the gas-phase oxidative addition IrCl(CO)3 + HI → IrHClI(CO)3 by ωB97X-D3(BJ) (remark: the path may end in a higher isomer of the product) -> internuclear distance R(I-H) of the ruptured bond in the reaction product 4.31 Å, product Mayer bond order for the broken iodine–hydrogen bond 0.13, new Ir–I bond length in the product 2.72 Å, Mayer bond order of the product's new iridium–iodine bond 0.56, new Ir–H bond length in the product 1.60 Å, Mayer bond order of the product's new iridium–hydrogen bond 0.76